DFT results

crystal & system & method & remark & result \\
\hline
Al(CH$_{3}$)$_{2}$F* → Al(CH$_{3}$)F* + CH$_{3}$* on Rh(211) & - & harmonic transition-state theory on rev-vdW-DF2 & this method missed its lab check on barriers & log10 of the forward rate constant in s⁻¹ at 200 °C 12.3; log10 of the forward rate constant in s⁻¹ at 300 °C 12.3; log10 of the forward rate constant in s⁻¹ at 400 °C 12.3; log10 of the reverse reaction rate per site in s⁻¹ at unit coverages and 300 °C 9.4; log10 of the fraction of gas-phase collisions with the surface that lead to reaction at 300 °C 0.0 \\
reaction Al(EtCp)(CH3)2* → Al(EtCp)(CH3)* + CH3* on Al-terminated RuAl(100) & - & harmonic transition-state theory on RPBE//rev-vdW-DF2 & an adsorbate's ring lies on the surface, and has nearly left its metal & log10 of the forward rate constant in s⁻¹ at 200 °C 4.6; log10 of the forward rate constant in s⁻¹ at 300 °C 6.1; log10 of the forward rate constant in s⁻¹ at 400 °C 7.3 \\
reaction HCOOH* → HCO* + OH* on Mo(110) precovered with 1.1 PhMe per nm² & 1.75 nm² cell & harmonic transition-state theory on r2SCAN+rVV10//rev-vdW-DF2 & the same calculation in rev-vdW-DF2 missed its lab check on clean surfaces' barriers & log10 of the forward rate constant in s⁻¹ at 200 °C 10.3; log10 of the forward rate constant in s⁻¹ at 300 °C 10.9; log10 of the forward rate constant in s⁻¹ at 400 °C 11.3; log10 of the reverse reaction rate per site in s⁻¹ at unit coverages and 300 °C -4.0 \\
dissociation of adsorbed HCOOH into adsorbed HCOO and H on PF$_{3}$-precovered Ru(0001) (2.9 PF$_{3}$ per nm²) & 1.02 nm² cell & harmonic transition-state theory on rev-vdW-DF2 & this method missed its lab check on clean surfaces' barriers & log10 of the forward rate constant in s⁻¹ at 200 °C 11.1; log10 of the forward rate constant in s⁻¹ at 300 °C 11.5; log10 of the forward rate constant in s⁻¹ at 400 °C 11.8; log10 of the reverse reaction rate per site in s⁻¹ at unit coverages and 300 °C 2.6 \\
reaction Hf(N(CH3)2)2(NH3)(Cp)* → Hf(N(CH3)2)2(NH2)(Cp)* + H* on Hf/N-terminated HfN(100) & - & harmonic transition-state theory on rev-vdW-DF2 & this method missed its lab check on barriers; the barrier may be too low, as DFT didn't follow the whole path & log10 of the forward rate constant in s⁻¹ at 200 °C 4.4; log10 of the forward rate constant in s⁻¹ at 300 °C 5.9; log10 of the forward rate constant in s⁻¹ at 400 °C 7.0; log10 of the reverse reaction rate per site in s⁻¹ at unit coverages and 300 °C -8.0 \\
H elimination from adsorbed Ir(hfac)(CO)$_{2}$, Ir(hfac)(CO)$_{2}$* → Ir(CF$_{3}$C(O)CC(CF$_{3}$)O)(CO)$_{2}$* + H*, on Ir(211) at a CO precoverage of 7.7 nm⁻² & 1.82 nm² cell, hfac: hexafluoroacetylacetonate & harmonic transition-state theory on r2SCAN+rVV10//rev-vdW-DF2 & the same calculation in rev-vdW-DF2 missed its lab check on clean surfaces' barriers; it may split as it lands; may be too fast, as any rise to the separated fragments isn't counted & log10 of the forward rate constant in s⁻¹ at 200 °C -0.3; log10 of the forward rate constant in s⁻¹ at 300 °C 2.1; log10 of the forward rate constant in s⁻¹ at 400 °C 3.8 \\
the reaction NiCp2* → Ni(cyclo[CCHCHCHCH])(Cp)* + H* on Al-terminated Ni2Al3(10-11) & - & harmonic transition-state theory on r2SCAN+rVV10//rev-vdW-DF2 & the same calculation in rev-vdW-DF2 missed its lab check on barriers & log10 of the forward rate constant in s⁻¹ at 200 °C -0.3; log10 of the forward rate constant in s⁻¹ at 300 °C 2.0; log10 of the forward rate constant in s⁻¹ at 400 °C 3.7; log10 of the reverse reaction rate per site in s⁻¹ at unit coverages and 300 °C -20.9; log10 of the fraction of gas-phase collisions with the surface that lead to reaction at 300 °C -2.5 \\
CH$_{2}$* → CH* + H*, Al/Cu-terminated η2-CuAl(001), axes b < c < a & - & harmonic transition-state theory on r2SCAN+rVV10//rev-vdW-DF2 & the same calculation in rev-vdW-DF2 missed its lab check on barriers & log10 of the forward rate constant in s⁻¹ at 200 °C -0.9; log10 of the forward rate constant in s⁻¹ at 300 °C 1.6; log10 of the forward rate constant in s⁻¹ at 400 °C 3.3; log10 of the reverse reaction rate per site in s⁻¹ at unit coverages and 300 °C 3.8 \\